Computed values

crystal, space group, system, functional, remark, forward hop barrier [eV]
Pt2Si (diplatinum silicide), I4/mmm, "jump of one matrix silicon atom into an adjacent vacant silicon site, jump distance 3.95 Å, fractional displacement (-1, 0, 0)", RPBE, not checked against measurements; the jump passes through an intermediate minimum, 2.67